First-principles data

Calculations on the reaction Al-O + NH3 → Al-NH2 + H-O of one molecule with one Al-O bond in LaAlO3 in non-crystalline form (at one 1.78 Å bond picked for a low transition state and for a low product, with the attacked Al bonded to 4 O, and the leaving O to 3 Al and 1 La at angles of 91°, 92° and 175° to the bond, with the molecule beside it, before it reacts) with r²SCAN+rVV10 (remark: a learned potential made the glass) yield an Al(attacked)–O(leaving) distance of 1.88 Å, a distance of the molecule's nitrogen atom from the attacked aluminum atom of 2.02 Å, a distance between the N of the molecule and the transferred H of 1.03 Å and a r(leaving O···transferred H) of 2.17 Å.

Calculations on the reaction Al-O + H2 → Al-H + H-O of one molecule with one Al-O bond in Al2SiO5 in non-crystalline form (product of attack at the Al of one AlO4 unit, on a typical 1.74 Å bond whose leaving O was shared by 3 Al at 100° and 129° to it) with r²SCAN+rVV10 (remark: a learned potential made the glass; other bonds change too; the attacked bond doesn't fully break) yield an Al(attacked)–O(leaving) distance of 1.98 Å, an Al(attacked)–H(attacking, from the molecule) distance of 1.61 Å, an internuclear distance r between the attacking and transferred H atoms of the molecule of 3.15 Å and a r(leaving O···transferred H) of 0.98 Å.

Calculations on the reaction Al-O + H2 → Al-H + H-O of one molecule with one Al-O bond in HfAl2O5 in non-crystalline form (FS, typical 1.79 Å Al–O bond with attacked Al (4 O) and leaving O (2 Al, 2 Hf, angles to the bond 107°, 109°, 110°)) with r²SCAN+rVV10 (remark: a learned potential made the glass; other bonds change too; the attacked bond doesn't fully break) yield an Al(attacked)–O(leaving) distance of 2.06 Å, an Al(attacked)–H(attacking, from the molecule) distance of 1.68 Å, an internuclear distance r between the attacking and transferred H atoms of the molecule of 2.09 Å and a r(leaving O···transferred H) of 0.99 Å.

Calculations on the reaction Al-O + H2 → Al-H + H-O of one molecule with one Al-O bond in Zr2Al2O7 in non-crystalline form (initial state, molecule next to a typical 1.83 Å bond, attacked Al [5 O], leaving O [2 Al, 1 Zr, 105° and 152° to the bond]) with r²SCAN+rVV10 (remark: a learned potential made the glass) yield an Al(attacked)–O(leaving) distance of 1.85 Å, an Al(attacked)–H(attacking, from the molecule) distance of 2.44 Å, an internuclear distance r between the attacking and transferred H atoms of the molecule of 0.74 Å and a r(leaving O···transferred H) of 2.45 Å.